Simulation summary

HfTaSi2 [R-3m] by LAK => electronic density of states near the Fermi level (within about 0.2 eV) 0.478 states/eV per atom, average Fermi velocity 5.219 10⁵ m/s
Co3Cu3Sn2 [R-3m] by PW91 => electronic density of states near the Fermi level (within about 0.2 eV) 0.679 states/eV per atom, spin polarization around the Fermi energy -46.98 %, maximum local spin moment 1.544 μ_B
CdScGaC2 [P-4m2] by r2SCAN (remark: doubtful) => electronic density of states near the Fermi level (within about 0.2 eV) 0.025 states/eV per atom
Pd3Ni3Si2 [Pmmm] by PBEsol (remark: doubtful) => electronic density of states near the Fermi level (within about 0.2 eV) 0.390 states/eV per atom
TiZrGe2 [Cmmm], at 5 GPa by PBE => electronic density of states near the Fermi level (within about 0.2 eV) 0.504 states/eV per atom
CoTe [P6_3/mmc] by PBE (remark: doubtful) => electronic density of states near the Fermi level (within about 0.2 eV) 0.876 states/eV per atom, average Fermi velocity 3.472 10⁵ m/s
Ag3Cu2NiSn2 [Amm2], -0.75% biaxial strain in the (010) plane by LDA => electronic density of states near the Fermi level (within about 0.2 eV) 0.408 states/eV per atom
HfTiSi4 [Amm2], +2% uniaxial strain along [001], other dimensions held by PBE => electronic density of states near the Fermi level (within about 0.2 eV) 0.224 states/eV per atom
IrPtGeSi [Pm], (001) in-plane biaxial strain of +3% by BLYP => electronic density of states near the Fermi level (within about 0.2 eV) 0.198 states/eV per atom
ordered Mg0.375Cd0.625 [P3m1], uniaxial [1-100] strain of +3%, laterally clamped by PBE => electronic density of states near the Fermi level (within about 0.2 eV) 0.357 states/eV per atom
ordered NiGe0.25Si0.75 [R3], (0001) in-plane biaxial strain of -1% by PBEsol => electronic density of states near the Fermi level (within about 0.2 eV) 0.343 states/eV per atom, strain energy per atom 1.987 meV per atom, mean in-plane normal stress in the tension-positive convention -2.736 GPa
TiMo7 [P2/m], sheared by +5.4% between the [100] and [010] axes by LDA (VWN) => electronic density of states near the Fermi level (within about 0.2 eV) 0.567 states/eV per atom
VCrB7C [Pm], (001) in-plane biaxial strain of +2.25% by AM05 => electronic density of states near the Fermi level (within about 0.2 eV) 0.140 states/eV per atom, strain energy per atom 14.31 meV per atom, mean in-plane normal stress in the tension-positive convention 13.49 GPa
CoPtNi2Si4 [Pm], -2% uniaxial strain along [001] by r2SCAN => electronic density of states near the Fermi level (within about 0.2 eV) 0.263 states/eV per atom, strain energy per atom 3.287 meV per atom, longitudinal stress in uniaxial tension (+) or compression (−) -4.046 GPa
ordered Hf0.8Zr0.2N [R-3m] by AM05 => electronic density of states near the Fermi level (within about 0.2 eV) 0.297 states/eV per atom
Ta6AgAl [Pm-3] by PBE => electronic density of states near the Fermi level (within about 0.2 eV) 1.351 states/eV per atom